FeIrGa [P-62m], neutral Ir-on-Ga antisite, 27-atom cell
functional: SCAN+rVV10
density of states within about 0.4 eV of the Fermi level: 0.523 states/eV per atom
spin polarisation near the Fermi level: -18.25 %
net spin moment of the cell: 30.29 μB
largest spin moment on one atom: 3.249 μB